formula & symmetry & functional & result \\
\hline
YSc$_{2}$Zr$_{3}$N$_{6}$ & C2/m & DFT (r2SCAN) & mean Bader basin volume (Y) 12.2 Å³; mean Bader basin volume (Sc) 9.2 Å³; mean Bader basin volume (Zr) 11.3 Å³; mean Bader basin volume (N) 13.7 Å³ \\
CsCaErCl$_{6}$ & P312 & r²SCAN+rVV10 & formation energy -2.68 eV per atom \\